DFT results

Formula & Space group & System & Functional & Remark & Result \\
\hline
rhombohedral Mg$_3$Se$_7$Zn$_4$ & #160 & Bi substitutional on Se (site 7 of 7), site fraction 1/21 & LDA & doubtful: the moment doesn't fit the electron count, so bands are partly filled on this k-mesh & total spin moment per cell 0.779 μ_B; largest on-site spin moment 0.245 μ_B \\
monoclinic O$_5$VY$_2$ & #15 & S substitutional on O (site 2 of 5), site fraction 1/20 & r2SCAN+D3(BJ) & - & total spin moment per cell 4 μ_B; largest on-site spin moment 0.748 μ_B \\
tetragonal Ba$_2$BiCa$_2$OP & #107 & neutral Ca self-interstitial, simulation box of 35 atoms & AM05 & doubtful & total spin moment per cell 0.000 μ_B \\
monoclinic Cs$_2$Li$_2$Se$_4$Th & #12 & neutral vacancy on the Li sublattice, simulation box of 27 atoms & r2SCAN & - & total spin moment per cell 0.998 μ_B; largest on-site spin moment 0.163 μ_B \\
trigonal S$_4$SnTi & #164 & neutral vacancy on the S sublattice (site 1 of 4), simulation box of 36 atoms & r2SCAN & - & total spin moment per cell 2 μ_B; largest on-site spin moment 0.504 μ_B \\
monoclinic AlB$_6$N$_7$ & #5 & neutral vacancy on the Al sublattice, simulation box of 56 atoms & r2SCAN & - & total spin moment per cell 3 μ_B; largest on-site spin moment 0.449 μ_B \\
monoclinic ordered Sr$_2$PCl$_{0.5}$Br$_{0.5}$ & #10 & neutral vacancy on the P sublattice (site 2 of 2), simulation box of 32 atoms & HSE06 & doubtful & total spin moment per cell 0.500 μ_B; largest on-site spin moment 0.016 μ_B \\
triclinic sodium tricyanomethanide & #2 & O substitutional on N (site 1 of 3), site fraction 1/18 & MS-B86bl & - & total spin moment per cell 1 μ_B; largest on-site spin moment 0.312 μ_B \\
monoclinic Hg$_3$SeTe$_5$Zn$_3$ & #6 & Au substitutional on Hg (site 3 of 3), site fraction 1/6 & r2SCAN+D3(BJ)-ATM & doubtful: the moment doesn't fit the electron count, so bands are partly filled on this k-mesh & total spin moment per cell 0.523 μ_B; largest on-site spin moment 0.072 μ_B \\
ScVPd14 & P4/mmm & neutral Pd vacancy (site 3 of 5), 32-atom cell & r2SCAN & doubtful & total spin moment per cell 2.496 μ_B \\
cubic tetracalcium trialuminate & #217 & Ag substitutional on Ca, site fraction 1/8 & PBEsol & - & total spin moment per cell 0.999 μ_B; largest on-site spin moment 0.373 μ_B \\
monoclinic Br$_2$FGeRb & #11 & Ga substitutional on Ge, site fraction 1/6 & r2SCAN+D3(BJ)-ATM & - & total spin moment per cell 1 μ_B; largest on-site spin moment 0.142 μ_B \\